Calculated properties

Compound; System; Functional; Remark; Energy relative to 0.625 rutile TiO2 + 0.375 rutile GeO2 [meV per formula unit]
rutile-type TiO2 with 3 Ge substituted for Ti per 8 formula units; single SQS, relaxed to zero stress; r2SCAN+rVV10; not checked against measurements; 63.7